When V_Ga^0 (site 1 of 8) in ordered GaSe0.75S0.25 (No. 156) (supercell size: 48 atoms) is calculated with rev-vdW-DF2 (remark: doubtful), the net spin moment of the cell is 0.001 μB and the largest spin moment on one atom is 0.000 μB.
We ran r²SCAN on a CrB-type VB(001) slab (No. 63) (slab thickness = 5.9 Å) (remark: doubtful: it includes the strain energy of another functional's geometry) and found that its surface energy is 4.03 J/m2.